Calculated properties

| formula | symmetry | case | theory | remark | result |
|---|---|---|---|---|---|
| monoclinic HfO$_{2}$ | - | oxygen vacancy paired with an aluminum substitutional on hafnium, 4-fold Hf-coordinated O site, mean distance 2.20 Å, total magnetic moment 1 μB for q = 0 and 0 μB for q = -1, metastable configuration for q = 0 | r2SCAN + one-dimensional multiphonon theory with HSE06 coupling | such values missed their lab check badly, and real capture can be far faster | direct non-radiative multiphonon capture cross-section for electrons at room temperature, defect initially in charge state 0 9.5e-16 cm² |
| zinc-blende GaP | F$\bar{4}$3m, cubic | hydrogen in an interstitial position paired with the gallium vacancy, charge -1, spin 1/2, about Cs symmetry, nucleus: P with 4 Ga at 2.36 to 2.38 Å, 3.82 Å from the atom with the most spin, mean of 2 alike | r2SCAN on HSE06 geometries | - | Voronoi atomic spin population ρ 0.045 electrons |
| β-Si$_{3}$N$_{4}$ (0001) slab with 6.0 surface NH$_{2}$ and 6.0 surface NH per square nanometer | - | etch step (*N)2SiF2 + HCl(g) → (*N)SiClF2 + *NH (HCl breaking the Si-N back bond; once the site has reacted with 1 HF; the site also has a dative bond to *NH2), 1.50 nm^2 surface supercell | r2SCAN+rVV10 | a proton is already shared or passed in the adsorbed state | zero-point vibrational energy correction to the adsorption energy before reaction 0.14 eV |
| a-In-Ga-O (cation ratio In:Ga = 2:1) | - | O atom (bonded to 1 In and 2 Ga; 3.82 Å from the defect) at an O vacancy (charge 0; the missing O was bonded to 1 In and 2 Ga; nearest metals Ga at 1.5 Å, In at 2.1 Å, Ga at 2.1 Å, In at 3.0 Å and In at 3.5 Å) | HSE06 on r2SCAN geometries | such values missed their lab check; a learned potential made the glass | nuclear quadrupole coupling constant C_Q of ¹⁷O 6.23 MHz |
| bare (100)-oriented MgO surface | - | ordered monolayer of the sulfonic acid C8H18O3S (R-SO3H → RSO3* + H*, R = octyl, H* on a surface anion), packing density 3.79 molecules/nm², 1 per supercell | r2SCAN+rVV10 on rev-vdW-DF2 geometries | this kind of calculation missed its lab check; such changes were mostly too negative | ΔWF upon coating (vacuum-level offset, band bending not included) 0.93 eV |
| one B atom on suspended 1H-WS$_{2}$ monolayer with a closest-spaced top–bottom pair of S vacancies | - | - | transition-state theory on r2SCAN+rVV10 | not checked against measurements; bonds of the sheet break open; only between two bound sites, not for getting free; leaving the opening costs more; rough, by a factor of ten or more; no tunnelling | lg(k$_{cross}$/s⁻¹) for the barrier through the sheet (from the landing site, 25 °C) 0.3; log10 k₀ (s⁻¹) for barrier crossing through the sheet from the landing site at 25 °C 12.8; lg(k$_{cross}$/s⁻¹) for the barrier through the sheet (from the landing site, 400 °C) 7.4; log10 k₀ (s⁻¹) for barrier crossing through the sheet from the landing site at 400 °C 12.9 |
| As_Ga near the HfO$_{2}$/GaAs(110) interface | - | GaAs side of interface 2 (lower (110) face, against HfO$_{2}$), 1.1 Å deep, coordinated by 3 As + 1 O | HSE06 hybrid DFT | one site in one model; one charge is only metastable; includes a wider rearrangement of the stack; the defect moves or rebonds away from this site; not converged with the cell's size; this method missed its lab check; includes rebonding | vertical trap level above E$_{V}$ of GaAs, charge state -2 → -3 1.98 eV; E$_{relax}$ after vertical transition (-2 → -3) 0.52 eV; vertical trap level above E$_{V}$ of GaAs, charge state -3 → -2 0.74 eV; E$_{relax}$ after vertical transition (-3 → -2) 0.73 eV; configuration-coordinate difference ΔQ between the -2 and -3 charge states 8.3 amu^½ Å |
| encounter complex in the gas-phase protolytic reaction of Ti(OH)$_{2}$Cl$_{2}$ with H$_{2}$O yielding Ti(OH)$_{3}$Cl and HCl | - | 2S+1 = 1 | ωB97M-V//ωB97X-D3(BJ) | not checked against measurements | ΔH_298 with respect to the isolated reactants -39.6 kJ mol⁻¹ |
| H interstitial in the interfacial region of Al$_{2}$O$_{3}$ on In-terminated (001) InAs | - | 2.0 Å into the InAs from interface 2, the lower cation-terminated (001) face of InAs against Al2O3, bonded to 1 As at charge +1, bonded to 1 In at charge -1 | HSE06 hybrid DFT | one site in one model; one charge is only metastable; this method missed its lab check; includes rebonding | vertical trap level above E$_{V}$ of InAs, charge state -1 → 0 -0.24 eV; E$_{relax}$ after vertical transition (-1 → 0) 0.70 eV; configuration-coordinate difference ΔQ between the 0 and -1 charge states 9.9 amu^½ Å |
| orthorhombic Ni$_{2}$Si | Pnma, orthorhombic | ruthenium diffusion by exchange with a vacancy, Ni-site species + V_Ni pair, cell setting with b < a < c | r2SCAN meta-GGA | - | net Bader charge of the Ru atom in the transition state -0.84 e; magnetic moment of Ru at the transition state 0 Bohr magnetons; relaxation volume ΔV$_{rel}$ at the transition state 1.3 Å3; minimum Ru-Si distance at the transition state 2.27 angstrom; minimum Ru-Ni distance at the transition state 2.57 angstrom |
| wurtzite AlN | P63mc | O on N's site next to Zn on Al's site, charge 0, atom: Al with 1 O at 1.87 Å and 3 N at 1.87 to 1.88 Å, 1.9 Å from the defect | PBEsol ΔSCF on r2SCAN geometries | such values missed their lab check, which had only other elements | binding-energy shift of the Al 2p photoemission peak from its position in the defect-free material 0.57 eV |
| a-In-Zn-O (cation ratio In:Zn = 5:1) | - | O atom (neighbours In at 2.12 Å (which has 5 O), In at 2.12 Å (6 O), In at 2.18 Å (6 O), Zn at 2.32 Å (5 O)), defect-free quenched configuration #7 | r2SCAN ΔSCF | not checked against measurements; a learned potential made the glass | O 1s chemical shift in binding energy, referenced to the average of all O sites in the defect-free film -0.28 eV |
| cubic ScAl | Pm$\bar{3}$m, cubic | calcium diffusion by exchange with a vacancy, from substitutional Ca on the Al sublattice plus an Al vacancy, the most stable pair having Ca on an Sc site | RPBE on r2SCAN geometries | not checked against measurements; the whole cell distorts, so it may depend on the cell's size; an upper bound; activation energies built on it missed their lab check | 3D migration barrier 2.75 eV; E$_{saddle}$,max (solute hops) − E$_{min}$ (solute–vacancy pair) 0.65 eV |
| amorphous InGaZnO_x (In/Ga/Zn molar ratio 3/2/1) | - | In atom (bonded to 6 O; 3.11 Å from the defect) at interstitial H (charge -1; as a hydroxyl; nearest metals Ga at 2.4 Å, In at 2.7 Å, Ga at 2.8 Å, Ga at 3.0 Å and Ga at 3.0 Å) | HSE06 on r2SCAN geometries | such values missed their lab check, which had only other elements; a learned potential made the glass; metals trap two of the electrons, and in HSE06 such forms are almost never as stable as charge +1 | ¹¹⁵In quadrupolar coupling constant C_Q 234 MHz |
| a-Ga-Zn-O (cation ratio Ga:Zn = 1:5) | - | O atom (neighbours Zn at 1.95 Å (which has 3 O), Zn at 1.97 Å (4 O), Zn at 2.05 Å (4 O), Zn at 2.10 Å (4 O); 2.95 Å from the defect) at an O vacancy holding one H (charge +1; as H on metal; the missing O was bonded to 2 Ga and 1 Zn; nearest metals Ga at 1.9 Å, Ga at 2.0 Å, Zn at 2.6 Å, Zn at 3.0 Å and Zn at 3.4 Å) | LAK ΔSCF on r2SCAN geometries | not checked against measurements; a learned potential made the glass; without the cell's charged background, about 0.2 eV higher per unit of positive charge | O 1s chemical shift in binding energy, referenced to the average of all O sites in the defect-free film 0.26 eV |
| a-In-Zn-O (cation ratio In:Zn = 1:5) | - | O atom (neighbours Zn at 1.97 Å (which has 4 O), Zn at 2.01 Å (4 O), Zn at 2.01 Å (4 O), Zn at 2.10 Å (4 O); 2.02 Å from the defect) at an O vacancy (charge +2; the missing O was bonded to 4 Zn; nearest metals Zn at 1.9 Å, Zn at 2.0 Å, Zn at 2.1 Å, Zn at 2.9 Å and Zn at 3.3 Å), 1 eV broadening applied, energy calibrant: measured ZnO peak | r2SCAN with half a core hole | such values missed their lab check; a learned potential made the glass | leading-edge position of the O K-edge XAS at σ$_{abs}$ = 0.25 Mb 531.76 eV; O K-edge absorption centroid position in the 528–548 eV window 538.57 eV; energy position of peak 1 of 3 in the O K-edge X-ray absorption near-edge structure 535.9 eV; energy position of oxygen K-edge XANES peak 2 of 3 543.5 eV; O K-edge XANES peak position (peak 3 of 3) 546.8 eV |
| oxygen vacancy (V_O) with adjacent lanthanum-for-hafnium substitution (2 La for 2 Hf) near the interface of amorphous In$_{2}$O$_{3}$ with amorphous HfO$_{2}$ | - | within non-crystalline HfO$_{2}$, 1.0 Å from interface no. 1 | TASK | one site in one model; a metastable level in HSE06; involves a charge at which the stack's own anions bond to each other; the same calculation in HSE06 missed its lab check | ε(+2/+1) − E$_{VBM}$, a-In$_{2}$O$_{3}$ 0.87 eV |
| amorphous In-Ga-Zn oxide (In:Ga:Zn = 2:1:2) | - | Zn atom (bonded to 4 O; 3.57 Å from the defect) at an O vacancy (charge 0; the missing O was bonded to 1 Ga and 3 Zn; nearest metals Zn at 1.2 Å, Ga at 1.9 Å, Zn at 2.3 Å, Zn at 2.6 Å and Zn at 3.6 Å) | LAK on r2SCAN geometries | such values missed their lab check; a learned potential made the glass; the sign means little, as η is near 1 | ⁶⁷Zn quadrupole coupling C_Q (eQV_zz/h) -22.8 MHz |
| EtSH adsorbed on hydroxylated monoclinic ZrO2(001), with 7.5 bridging OH per nm² | - | molecular adsorption, coverage 0.93 nm⁻² | HSE06-D3//r2SCAN+rVV10 | not checked against measurements | adsorption energy (negative if bound) -0.94 eV |
| the second transition state in the aqueous cleavage of the Si-Si bond of Si(OH)3-SiF3 (a cluster model of silicon) by OH⁻ | - | 3 further explicit waters, etchant at 1 mol/L, associative path; at this point: Si-Si breaks | ωB97M-V/SMD//B3LYP-D4 | - | WBI of the Si–Si bond to the leaving group 0.40; IAO charge on the central Si atom 1.75 e; q$_{IAO}$(leaving Si) 1.19 e |
| N-doped monoclinic HfO$_{2}$ (P21/c) with N on 3.12% of anion sites and charge-compensating vacancies on 1.56% of O sites | - | lattice-matched to the (001) plane of the polar phase at -2% biaxial strain, in its own lowest-energy orientation, Hf$_{32}$O$_{61}$N$_{2}$ supercell | r2SCAN meta-GGA | not checked against measurements | shortest lattice parameter of the pseudocubic cell 4.931 angstrom; median of the three pseudocubic lattice parameters 5.138 angstrom; largest pseudocubic lattice parameter 5.372 angstrom |
| cubic Ir | Fm$\bar{3}$m, cubic | randomly distributed substitutional Zn on Ir sites, defect-to-lattice-site ratio 2.9:100 | DFT (PBEsol) | - | typical spacing from one zinc atom to the closest other zinc atom 4.48 angstrom; typical separation of Zn from its nearest Ir neighbour 2.70 angstrom; typical spacing from one iridium atom to the closest other iridium atom 2.70 angstrom |
| Ru replacing Ti at the coherent interface between C54-TiSi$_{2}$(001) and O-terminated α-quartz SiO$_{2}$(0001) | - | 1 solute per 0.59 nm², 1:1 surface-cell coincidence, twist 0.1°, SiO$_{2}$ strain -2.9% and -3.4%, axes set so that a < b < c | r2SCAN meta-GGA | this method missed its lab check; an idealized interface, with no sites tried inside the SiO2; the host has moments that may be an artifact; the conductor would break within itself first; the fracture surfaces are metastable; the bare oxygen-rich face may have a lower form | Rice-Wang change in work of separation per solute atom, solute on the TiSi$_{2}$ fracture surface (negative if embrittling) -0.34 eV; change in work of separation per unit area, solute on the TiSi$_{2}$ fracture surface -0.09 J m⁻² |
| trigonal La$_{2}$O$_{3}$ | P$\bar{3}$m1, trigonal | A-type structure, pulled in tension along [2$\bar{1}$$\bar{1}$0], other stress components fully relaxed | RPBE | past the first instability in r2SCAN | true stress in tension at 22.5% strain 10.8 GPa; true stress in tension at 25% strain 11.2 GPa; true stress in tension at 27.5% strain 11.5 GPa; true stress in tension at 30% strain 11.5 GPa; true stress in tension at 32.5% strain 11.2 GPa |